formula & system & functional & remark & result \\
\hline
4H-SiC (P63mc) with Te on 6.25% of the C sites (3.0×10²¹ cm⁻³) & periodic array of neutral dopants, site beside 4 Si (hexagonal), at the undoped r2SCAN lattice, site symmetry 3m, no spin-orbit coupling & HSE06 on r²SCAN geometries & not checked against measurements; another form is close in energy, and other methods may prefer it; one dopant per cell can't show mixed charge states & number of free carriers per dopant in the host's bands 0.00 \\
Ta at the Σ5 (310)[001] symmetric tilt grain boundary in fcc Rh & substituting for Rh, 1.09 solute atoms per nm² & PBEsol + Landauer transport & the same calculation in r2SCAN missed its lab check on pure metals' clean boundaries; may not be converged & specific resistance added to the clean boundary's 0.035 fΩ m²; specific resistance 0.578 fΩ m²; mean electron reflection probability 57.6 %; Landauer conductance per area 0.9968 ×10¹⁵ S/m² \\
reaction SiH2I* → SiHI* + H* on Si-terminated ZrSi2(021) (axes c < a < b) & - & optB88-vdW//rev-vdW-DF2 & the same calculation in rev-vdW-DF2 missed its lab check & activation barrier from the adsorbed reactant 0.59 eV \\
substrate-free HfO₂ film with a thickness of 8 cation layers, cut parallel to the (101) plane of the polar Pca21 crystal & polar axis c, 1×2 cell, with 1 × (F⁻ added on the positive face and O replaced by F on the negative face) per 73 Å² cell & r²SCAN+rVV10 & not checked against measurements & mean bond length in cation layer 1 (counted from the polarization's positive face) 2.059 Å; mean bond length in cation layer 2 (counted from the polarization's positive face) 2.117 Å; mean bond length in cation layer 3 (counted from the polarization's positive face) 2.128 Å; mean bond length in cation layer 4 (counted from the polarization's positive face) 2.127 Å; mean bond length in cation layer 5 (counted from the polarization's positive face) 2.126 Å; mean bond length in cation layer 6 (counted from the polarization's positive face) 2.130 Å \\
GaEt3 adsorbed on bare α-quartz SiO2(0001), closed by siloxane bridges & coverage 0.70 per nm², intact & rev-vdW-DF2//r²SCAN+rVV10 & not checked against measurements & adsorption energy (negative if bound) -0.56 eV \\
H-passivated Si(001)-(2×1) & reaction GeH4(g) + H* → GeH3* + H2(g) (exchange with a surface group; the molecule's Ge atom gives one of its own H atoms to the leaving group, and takes the surface's) at a surface Ge atom next to Si, 2.36 nm² cell & transition-state theory on ωB97M-V//r²SCAN+rVV10 with a CCSD(T) cluster correction & not checked against measurements & log10 of the rate of crossing the barrier in s⁻¹ (from the gas at 1 Torr, per free site, 400 °C) -10.0; log10 of the rate of crossing the barrier in s⁻¹ (from the gas at 1 Torr, per free site, 600 °C) -6.5; log10 of the rate of crossing the barrier in s⁻¹ (from the gas at 1 Torr, per free site, 800 °C) -4.2; log10 of the rate of crossing the barrier in s⁻¹ (from the gas at 1 Torr, per free site, 1000 °C) -2.7; log10 of the rate constant of crossing the barrier in s⁻¹ (from the adsorbed state, 400 °C) -2.6; log10 of the rate constant of crossing the barrier in s⁻¹ (from the adsorbed state, 600 °C) 1.1 \\
a-HfO₂/a-InGaZn₄O₇ stack & O vacancy with added 2 H (charge +2; 0.1 Å into the amorphous InGaZn4O7 from the interface; nearest its centre are H at 0.8 Å, H at 1.4 Å and O at 2.0 Å) in a stack & PBEsol on HSE06 geometries & atoms' shifts narrowly missed their lab check; one small model of the interface; includes a wider rearrangement of the stack & initial-state O 1s binding-energy shift caused by the defect (one atom 2.0 Å from the defect's centre) 1.36 eV; initial-state Ga 2p binding-energy shift caused by the defect (one atom 2.1 Å from the defect's centre) 0.66 eV; initial-state Hf 4f binding-energy shift caused by the defect (one atom 2.4 Å from the defect's centre) 0.40 eV; initial-state O 1s binding-energy shift caused by the defect (one atom 2.4 Å from the defect's centre) 0.29 eV; initial-state Zn 2p binding-energy shift caused by the defect (one atom 2.5 Å from the defect's centre) 0.30 eV; initial-state O 1s binding-energy shift caused by the defect (one atom 2.6 Å from the defect's centre) 0.33 eV \\
amorphous In2O3 & In atom (bonded to 6 O; to 5 O without the defect; 3.42 Å from the defect) at interstitial H (charge -1; as H on metal; nearest metals In at 1.7 Å, In at 2.0 Å, In at 3.0 Å, In at 3.1 Å and In at 3.1 Å) & r2SCAN meta-GGA & not checked against measurements; a learned potential made the glass; usually not the lowest form at this charge; includes a lasting rearrangement of the glass; without the cell's charged background, about 0.2 eV higher per unit of positive charge; with the core hole its sign may differ & initial-state In 1s binding-energy shift (relative to its element's mean in the defect-free film) -0.38 eV; initial-state In 1s binding-energy shift (relative to the same atom without the defect) -0.37 eV \\
polar orthorhombic (Pca21) HfO₂ with Ce on 6.25% of the cation sites & (001) film at +2% biaxial strain, one quasi-random Hf30Ce2O64 cell, uniform polarization reversal with the polar and spacer layers swapping roles & DFT-LDA & not checked against measurements & switching barrier 24.8 meV per formula unit; energy of the reversed state relative to the start, with the dopants left in place 0.0 meV per formula unit; spontaneous polarization (half the charge switched along c) 48.1 μC/cm² \\
amorphous In-Ga-Zn-O (In:Ga:Zn = 1:3:2) & Ga atom (with a share of the trapped electrons; neighbours O at 1.88, 1.91 and 1.91 Å; nearest metal In at 2.60 Å; 4.47 Å from the defect) at interstitial H (charge -1; as a hydroxyl; nearest metals Zn at 2.4 Å, In at 2.7 Å, Ga at 2.7 Å, Zn at 2.7 Å and In at 2.8 Å) & r2SCAN meta-GGA & such values missed their lab check; a learned potential made the glass; metals trap two of the electrons, and in HSE06 such forms are almost never as stable as charge +1; includes a lasting rearrangement of the glass & quadrupole coupling C_Q of ⁷¹Ga -12.6 MHz; field-gradient asymmetry η 0.61 \\
S substituting for W at the coincidence interface of tetragonal WSi2(110) with Si-terminated 3C-SiC(111) & one solute atom per 0.71 nm², matched at 4:9 surface cells, rotated by 0.2°, SiC strained by -1.7% and -2.5% & DFT (PBEsol) & the same calculation in r2SCAN missed its lab check; an idealized interface, with no sites tried inside the SiC; includes a transfer of charge that parted faces wouldn't have & Rice-Wang change in the work of separation per solute atom (negative if embrittling) (solute on the SiC fracture surface) -3.29 eV \\
the aqueous oxidation of the Si-H bond of SiH2(GeH3)-H (a cluster model of SiGe) by H2O2 & 3 further explicit waters, etchant at 1 mol/L, multistep oxidation & PBE0-D3(BJ)/SMD//B3LYP-D4 & this method missed its lab check; in ωB97M-V/SMD it lies below a neighboring minimum, so is no barrier from that side & Gibbs energy of the first transition state relative to the separated reactants (Si-O forms and 2 H transfers, 25 °C) 93.7 kJ/mol \\